Computed values

When Zr$_{2}$Ti$_{3}$Rh [R-3m] is calculated with r2SCAN meta-GGA, the E$_{f}$ is -0.37 eV/atom. When C28H22N2O18Sm2 [P-1] is calculated with r²SCAN+rVV10, the single-crystal elastic constant C44 is 13.8 GPa, the single-crystal elastic constant C55 is 29.3 GPa, the single-crystal elastic constant C66 is 20.1 GPa, the single-crystal elastic constant C14 is -7.4 GPa, the single-crystal elastic constant C15 is 13.1 GPa and the single-crystal elastic constant C16 is -3.8 GPa. We ran r2SCAN meta-GGA on ScNi$_{2}$In [Pmma] and found that its E$_{f}$ is -0.45 eV/atom. We ran HSE06 hybrid DFT on RbBiMnF6 [P312] and found that its theoretical minimum direct energy gap is 4.76 eV and its theoretical band gap including spin-orbit coupling is 4.19 eV. When CsRbSiTe$_{3}$ [C2/m] is calculated with r²SCAN+rVV10, the single-crystal elastic constant C44 is 2.6 GPa, the single-crystal elastic constant C55 is 9.1 GPa, the single-crystal elastic constant C66 is 1.7 GPa, the single-crystal elastic constant C15 is 6.3 GPa, the single-crystal elastic constant C25 is -0.3 GPa and the single-crystal elastic constant C35 is -2.4 GPa. We ran r2SCAN meta-GGA on HfTiFe$_{2}$ [P4/mmm] and found that its single-crystal elastic constant C11 is 387 GPa, its single-crystal elastic constant C12 is 87.0 GPa, its single-crystal elastic constant C13 is 95.9 GPa, its single-crystal elastic constant C33 is 391 GPa, its single-crystal elastic constant C44 is 84.3 GPa and its single-crystal elastic constant C66 is 84.8 GPa. We ran r2SCAN meta-GGA on YbBCO (Ba$_{2}$YbCu$_{3}$O$_{7}$) and found that its net spin moment is 0.00 μB per atom. We ran r2SCAN meta-GGA on K$_{2}$VO$_{2}$(PO$_{4}$) [P2$_{1}$/c] and found that its single-crystal elastic constant C44 is 16.1 GPa, its single-crystal elastic constant C55 is 14.4 GPa, its single-crystal elastic constant C66 is 14.3 GPa, its single-crystal elastic constant C15 is -2.9 GPa, its single-crystal elastic constant C25 is -0.2 GPa and its single-crystal elastic constant C35 is -4.2 GPa. When spinel CuCrTiS$_{4}$ [Imma] is calculated with r2SCAN meta-GGA, the V$_{zz}$(Cu) is -1.34 ×10²¹ V/m², the asymmetry parameter η of the Cu EFG tensor is 0.69, the magnitude of the Cu quadrupole coupling constant is 7.11 MHz, the maximum copper nuclear quadrupole resonance (NQR) frequency is 3.83 MHz, the V$_{zz}$(Cr) is -1.13 ×10²¹ V/m² and the asymmetry parameter η of the Cr EFG tensor is 0.86. When AgAuH2F8 [C2/m] is calculated with r²SCAN+rVV10, the volume per atom is 12.3 Å3/atom. We ran r2SCAN meta-GGA on RbNa2SbO4 [I-42m] and found that its conduction-band effective mass is 0.48 m_e. We ran r²SCAN+rVV10 on CsYInTe$_{3}$ [P2$_{1}$/m] and found that its E$_{f}$ is -1.20 eV/atom.